Computed values

r²SCAN+rVV10 predicts that WF6 on an otherwise clean Re(0001) surface (undissociated, 0.95 molecules/nm²) (remark: partly dissociated, with a bond stretched by over 18%; at best metastable, as a reacted form is lower in r2SCAN+rVV10) has a shortest bond from adsorbate W to surface Re of 2.56 Å, a shortest bond from adsorbate F to surface Re of 2.09 Å and a maximum change in W–F bond length upon adsorption of 0.373 Å.